Computed values

AgGa2PSe2 (I-4m2)
functional: r2SCAN
calculated smallest direct gap: 0.733 eV

CaSn2ZnO4 (Imm2)
functional: vdW-DF-cx
remark: doubtful: it relaxed to a cell whose proportions differ from the given one's by over 8%
calculated smallest direct gap: 1.236 eV